hexagonal GaNiMn (#194), (0001)-oriented surface by r2SCAN meta-GGA => work function 3.69 eV
orthorhombic Zn3Pr (#62), (210)-oriented surface by r2SCAN meta-GGA => work function 3.38 eV
Hf6WSb2 (P-62m), (10-10) surface by r2SCAN meta-GGA => work function 3.89 eV
tetragonal Rh3Sc2Ca (#123), (001)-oriented surface by r2SCAN meta-GGA => work function 2.38 eV
tetragonal Sc4O5 (#87), (001)-oriented surface by r2SCAN meta-GGA => work function 1.73 eV
VFeP (Pnma), (013) surface by r2SCAN meta-GGA => work function 4.28 eV
Co2Pd3CuZn6 (P-3m1), (11-20) surface by DFT (PBEsol) => work function 4.81 eV
rhombohedral Ga2ZnCuMn4 (#166), (01-18)-oriented surface by r2SCAN meta-GGA => work function 4.38 eV
cubic Be13Si3B6C2 (#217), (100)-oriented surface by r2SCAN meta-GGA => work function 4.87 eV
tetragonal FeNb2 (#139), (105)-oriented surface by DFT (PBEsol) => work function 4.26 eV
hexagonal ZnFeP2 (#194), (10-13)-oriented surface by r2SCAN meta-GGA => work function 4.91 eV
tetragonal SnHg2Sc (#139), (112)-oriented surface by r2SCAN+rVV10 => work function 3.96 eV
Co2NiB2 (Cmmm), (131) surface by r2SCAN meta-GGA => work function 4.80 eV
orthorhombic MnTiH (#51), (112)-oriented surface by r2SCAN meta-GGA => work function 3.75 eV
orthorhombic MnThSi2 (#63), (010)-oriented surface by r2SCAN meta-GGA => work function 4.65 eV
Ni9Sn (Cmmm), (131) surface by r2SCAN meta-GGA => work function 4.54 eV